Sn2GePb [Pmm2] | PET-OMAD-S (machine-learned potential) | volume 33.2 Å³/atom
ZrSn3S6Te2 [Cm], +2.4% biaxial strain in the (001) plane | PBE | lattice constant a 13.49 Å | lattice constant b 8.323 Å | lattice constant c 7.268 Å | density 4.337 g/cm³ | mean distance to the nearest neighbour 2.636 Å | shortest distance from Zr to its first shell of neighbours 2.526 Å